Relaxed structures from a DFT study of an O vacancy near the interface of SiO2 on Si0.75Ge0.25(001) strained to Si

They can include metastable forms and reference structures, such as a clean host or a free molecule. Learned potentials proposed many of the starting structures, and made any amorphous part.

A reaction's end (Ge20H7O68Si113, net moment 1 μB), relaxed in HSE06:
208
Lattice="10.8886 0 0 0 10.8886 0 0.5327 0.1803 30.2467" pbc="T T T"
O 2.804 8.165 0.134
O 8.298 2.684 0.249
Si 4.406 4.098 0.607
Si 1.64 7.073 0.568
Si 3.934 9.283 0.6
Si 1.277 1.254 0.699
Si 7.231 1.522 0.733
Si 9.409 3.762 0.821
Si 7.454 7.355 0.78
Si 9.139 9.088 0.758
Si 2.814 5.399 1.824
Si 5.572 8.183 1.938
Si 2.821 10.894 1.95
Si 5.672 2.739 2.029
Si 8.311 5.499 1.984
Si 0.094 8.176 1.959
Si 0.039 2.597 2.149
Si 8.278 10.832 2.093
Si 4.205 1.38 3.308
Si 1.5 4.053 3.299
Si 4.196 6.756 3.25
Si 1.472 9.527 3.333
Si 6.985 4.118 3.391
Si 9.699 6.786 3.374
Si 6.844 9.53 3.404
Si 9.608 1.269 3.502
Si 2.873 2.743 4.696
Ge 5.527 5.426 4.736
Si 2.872 8.154 4.65
Si 8.296 8.172 4.704
Si 8.311 2.74 4.774
Ge 0.146 5.393 4.754
Ge 0.123 10.807 4.823
Ge 5.503 10.897 4.783
Ge 1.519 1.38 6.144
Ge 1.539 6.818 6.13
Ge 6.944 6.821 6.14
Si 4.154 9.484 6.139
Ge 6.932 1.394 6.173
Si 9.664 4.043 6.175
Si 4.186 4.06 6.152
Si 9.611 9.464 6.184
Si 5.551 2.747 7.548
Si 2.875 5.432 7.543
Si 8.309 5.416 7.52
Si 11.007 8.144 7.528
Si 5.548 8.181 7.527
Si 2.848 10.86 7.53
Si 8.298 10.873 7.545
Si 11.018 2.713 7.556
Si 4.19 1.37 8.87
Si 9.642 1.359 8.919
Si 1.519 4.056 8.896
Si 6.956 4.072 8.902
Si 4.21 6.819 8.914
Si 9.656 6.782 8.88
Si 1.482 9.502 8.89
Si 6.923 9.522 8.895
Si 8.305 8.154 10.223
Si 2.893 2.731 10.273
Si 8.308 2.738 10.299
Ge 5.583 5.431 10.299
Ge 11.014 5.399 10.275
Si 2.859 8.194 10.281
Ge 5.534 10.903 10.273
Ge 11.002 10.851 10.302
Ge 1.547 1.363 11.687
Ge 6.9 1.408 11.717
Si 4.229 4.056 11.704
Si 9.666 4.06 11.71
Ge 1.526 6.787 11.688
Ge 6.986 6.83 11.708
Si 9.604 9.463 11.656
Si 4.174 9.562 11.692
Si 10.951 8.105 13.025
Si 5.567 8.239 13.012
Si 8.233 10.81 13.001
Si 11.056 2.719 13.051
Si 2.934 5.429 13.082
Si 8.349 5.431 13.106
Si 2.875 10.901 13.15
Si 5.545 2.776 13.181
Si 9.625 1.285 14.246
Si 1.44 9.43 14.337
Si 1.575 4.054 14.417
Si 4.29 6.886 14.392
Si 6.989 4.139 14.512
Si 9.656 6.803 14.513
Si 6.885 9.525 14.458
Si 4.196 1.411 14.59
Si 10.911 10.76 15.593
Si 8.392 2.647 15.687
Si 2.827 8.154 15.724
Ge 11.109 5.411 15.819
Si 8.279 8.217 15.832
Ge 5.805 5.757 15.873
Si 3.041 2.979 15.966
Ge 5.587 10.909 15.955
O 1.074 0.899 16.315
Si 10.079 3.623 16.976
Si 4.236 4.611 17.104
Si 1.83 6.569 17.139
Si 9.429 9.769 17.099
Si 7.324 1.187 17.169
Si 3.976 9.576 17.158
Si 0.816 2.017 17.457
O 2.321 2.635 17.456
Ge 6.982 7.185 17.574
O 3.05 5.61 17.667
O 8.391 10.924 17.657
H 3.034 10.501 17.845
H 9.61 4.018 18.316
O 5.077 4.019 18.367
O 1.113 7.214 18.45
O 10.016 8.975 18.408
O 6.875 2.083 18.459
Si 5.384 8.564 18.697
O 0.332 1.224 18.783
Si 6.373 3.46 19.145
Si 10.669 7.717 19.199
O 7.588 4.536 19.265
O 9.624 6.473 19.314
Si 8.049 6.082 19.533
O 5.937 9.911 19.477
O 4.94 7.545 19.921
Si 10.958 1.326 20.369
O 5.88 3.152 20.633
O 11.121 8.253 20.655
O 9.375 1.298 20.755
O 0.714 2.721 20.823
O 4.645 0.86 21.01
Si 5.662 10.503 20.962
O 0.732 10.891 21.046
O 7.814 6.379 21.136
O 3.287 3.051 21.239
O 7.064 0.136 21.533
Si 4.731 2.407 21.473
Si 4.709 7.758 21.519
O 1.659 5.078 21.563
Si 10.951 9.533 21.626
Si 1.807 3.457 21.746
Si 8.617 0.345 21.832
O 3.179 7.338 21.82
O 4.996 9.319 21.846
O 9.358 9.796 21.806
Si 2.381 6.139 22.547
O 5.696 6.897 22.471
Si 7.17 6.218 22.645
O 5.22 2.575 23.006
O 6.992 4.63 22.998
H 9.871 4.568 22.975
O 0.728 9.213 23.056
O 1.478 2.942 23.236
O 8.74 0.993 23.297
O 3.472 5.25 23.346
O 1.341 6.734 23.618
Si 6.193 3.526 23.882
H 1.916 3.321 24.003
Si 0.515 8.022 24.127
O 9.848 7.623 24.159
Si 8.057 1.203 24.737
O 7.184 2.562 24.71
Si 8.411 7.09 24.658
O 5.286 4.339 24.946
Si 3.876 5.104 24.891
O 7.13 10.799 25.104
O 2.684 4.204 25.53
O 3.992 6.564 25.546
O 8.663 5.792 25.637
O 7.79 8.296 25.6
O 1.02 8.489 25.578
O 9.275 1.403 25.778
H 2.597 10.454 25.848
O 5.332 8.843 25.967
Si 6.812 9.519 26.06
O 0.717 2.674 26.405
Si 4.441 7.66 26.645
Si 1.95 9.361 26.584
Si 2.001 3.55 26.843
Si 10.105 2.239 26.877
Si 8.923 5.209 27.13
O 9.297 3.623 27.161
O 3.098 8.372 27.205
O 3.112 2.616 27.547
O 5.293 4.13 27.643
O 6.915 10.135 27.576
O 1.015 9.991 27.742
O 1.597 4.757 27.825
O 10.16 6.023 27.829
O 5.289 6.826 27.761
O 5.358 1.416 27.963
O 7.558 5.435 27.965
O 10.291 1.215 28.127
Si 4.564 2.8 28.232
Si 5.984 5.454 28.296
Si 6.16 0.186 28.673
Si 0.525 5.535 28.747
Si 10.973 10.784 28.796
O 9.888 9.753 29.428
O 1.333 6.724 29.492
O 5.122 10.144 29.505
H 7.719 7.286 29.592
O 7.223 0.89 29.665
O 4.409 3.111 29.815
O 10.823 4.488 29.813
O 5.767 5.35 29.906
H 2.365 2.376 29.973
O 0.946 0.344 30.082

A reaction's end (Ge20H7O68Si113, net moment 1 μB), relaxed in HSE06:
208
Lattice="10.8886 0 0 0 10.8886 0 0.5327 0.1803 30.2467" pbc="T T T"
O 2.845 8.22 0.218
O 8.361 2.753 0.308
Si 1.307 1.279 0.744
Si 4.407 4.168 0.704
Si 1.693 7.13 0.668
Si 3.949 9.35 0.703
Si 7.266 1.635 0.828
Si 7.487 7.407 0.788
Si 9.178 9.138 0.759
Si 9.496 3.793 0.902
Si 2.829 5.448 1.917
Si 2.829 0.052 2.033
Si 8.353 5.551 1.992
Si 0.111 8.233 2.003
Si 5.61 8.219 1.971
Si 5.692 2.815 2.107
Si 8.306 10.876 2.108
Si 0.072 2.592 2.227
Si 4.229 6.804 3.298
Si 4.228 1.427 3.356
Si 1.517 4.076 3.351
Si 7.024 4.187 3.427
Si 9.718 6.83 3.4
Si 1.478 9.568 3.39
Si 6.875 9.57 3.422
Si 9.62 1.281 3.553
Si 2.89 2.775 4.737
Si 2.884 8.186 4.68
Si 8.31 8.205 4.722
Ge 5.521 0.033 4.8
Si 8.321 2.771 4.795
Ge 0.148 5.419 4.774
Ge 5.551 5.469 4.771
Ge 0.126 10.828 4.875
Ge 1.546 6.838 6.14
Ge 1.528 1.408 6.164
Ge 6.939 1.42 6.183
Si 4.204 4.091 6.17
Si 9.67 4.069 6.19
Ge 6.958 6.861 6.159
Si 4.166 9.514 6.152
Si 9.612 9.481 6.21
Si 2.875 5.449 7.545
Si 8.308 5.436 7.52
Si 5.548 8.204 7.533
Si 11.006 8.151 7.532
Si 2.85 10.879 7.534
Si 8.294 10.89 7.549
Si 11.018 2.732 7.561
Si 5.551 2.761 7.551
Si 4.187 1.385 8.866
Si 9.639 1.372 8.908
Si 1.518 4.07 8.889
Si 6.953 4.085 8.886
Si 4.207 6.835 8.901
Si 9.652 6.792 8.876
Si 1.479 9.514 8.874
Si 6.918 9.539 8.893
Si 8.293 8.16 10.207
Si 2.879 2.735 10.258
Si 8.295 2.744 10.27
Ge 5.57 5.432 10.269
Ge 10.997 5.399 10.255
Si 2.844 8.197 10.254
Ge 5.523 10.91 10.258
Ge 10.992 10.854 10.275
Ge 1.506 6.787 11.647
Si 9.595 9.468 11.625
Ge 1.526 1.362 11.658
Ge 6.892 1.416 11.681
Si 4.216 4.061 11.67
Si 9.647 4.053 11.677
Ge 6.97 6.82 11.671
Si 4.153 9.562 11.652
Si 11.019 2.704 13.015
Si 2.895 5.418 13.028
Si 10.929 8.094 12.979
Si 5.534 8.219 12.951
Si 8.227 10.822 12.956
Si 5.527 2.769 13.132
Si 8.322 5.411 13.062
Si 2.846 10.887 13.103
Si 9.601 1.283 14.236
Si 4.234 6.877 14.32
Si 1.41 9.418 14.287
Si 1.535 4.039 14.355
Si 9.634 6.779 14.449
Si 6.863 9.513 14.355
Si 4.17 1.399 14.514
Si 6.965 4.114 14.466
Si 10.881 10.725 15.556
Si 8.354 2.636 15.681
Si 2.792 8.144 15.672
Si 8.239 8.199 15.716
Ge 11.076 5.39 15.761
Ge 5.724 5.717 15.763
Ge 5.562 10.878 15.835
Si 2.994 2.947 15.88
O 1.06 0.802 16.333
Si 10.087 3.584 16.927
Si 4.168 4.572 17.008
Si 9.384 9.71 17.023
Si 7.27 1.106 17.084
Si 1.793 6.549 17.074
Si 3.956 9.593 17.063
Si 0.807 1.976 17.417
O 2.309 2.595 17.382
Ge 6.882 7.164 17.371
O 3.003 5.578 17.592
O 8.35 10.864 17.581
H 3.036 10.53 17.758
O 4.968 3.906 18.255
H 9.737 3.962 18.306
O 9.961 8.913 18.333
O 6.709 1.901 18.388
O 1.074 7.177 18.39
Si 5.333 8.547 18.586
O 11.199 1.27 18.781
O 7.548 4.359 18.829
Si 6.288 3.343 18.979
Si 7.968 5.919 19.101
O 9.546 6.366 19.068
Si 10.585 7.623 19.093
O 5.964 9.82 19.427
O 4.724 7.54 19.735
Si 10.927 1.231 20.365
O 5.87 3.148 20.515
O 7.511 6.151 20.628
O 10.966 8.088 20.594
O 9.339 1.187 20.74
O 4.676 0.82 20.914
Si 5.644 10.419 20.904
O 0.673 10.724 20.908
O 0.701 2.56 20.967
O 3.289 3 21.18
Si 4.554 7.692 21.344
Si 4.749 2.369 21.38
Si 10.889 9.393 21.546
O 7.03 10.904 21.555
O 1.607 4.947 21.687
O 3.041 7.265 21.723
O 4.895 9.234 21.729
Si 8.588 0.238 21.831
Si 1.834 3.33 21.81
O 9.315 9.683 21.801
Si 7.026 6.058 22.161
O 5.559 6.74 22.173
Si 2.338 6.084 22.577
O 6.967 4.566 22.805
O 5.24 2.53 22.914
O 0.735 9.127 22.948
H 7.969 6.844 22.963
O 8.763 0.894 23.288
O 1.666 2.78 23.315
O 3.503 5.304 23.378
O 1.327 6.707 23.666
Si 6.216 3.498 23.77
H 2.077 3.236 24.053
Si 0.667 8.089 24.177
O 7.234 2.562 24.597
O 10.031 7.805 24.576
Si 8.137 1.229 24.728
O 5.357 4.319 24.869
Si 3.981 5.149 24.901
O 7.274 10.837 25.246
Si 8.634 7.389 25.257
O 1.437 8.688 25.447
O 2.79 4.281 25.584
O 4.188 6.595 25.574
O 9.363 1.547 25.726
O 8.833 5.915 25.939
O 5.64 8.809 25.999
H 2.848 10.685 26.076
O 8.226 8.572 26.322
Si 7.004 9.644 26.314
O 0.775 2.771 26.386
Si 2.199 9.49 26.624
Si 4.65 7.7 26.662
Si 10.193 2.284 26.885
Si 2.031 3.66 26.864
O 3.341 8.477 27.214
O 9.4 3.638 27.318
Si 8.992 5.208 27.382
O 3.075 2.717 27.647
O 5.251 4.232 27.709
O 1.586 4.884 27.804
O 5.433 6.889 27.834
O 1.137 9.952 27.762
O 6.895 10.321 27.769
O 5.31 1.533 28.046
O 10.403 1.188 28.065
O 7.589 5.336 28.155
O 10.141 6.056 28.166
Si 4.525 2.911 28.317
Si 6.014 5.492 28.405
Si 6.105 0.352 28.818
Si 11.08 10.78 28.782
Si 0.61 5.56 28.89
O 9.974 9.779 29.43
O 1.437 6.755 29.583
H 7.728 7.35 29.604
O 5.079 10.296 29.633
O 7.175 1.068 29.774
O 4.392 3.207 29.901
O 11.043 4.444 29.957
O 5.755 5.426 30.007
O 1.03 0.375 30.07
H 2.399 2.437 30.063
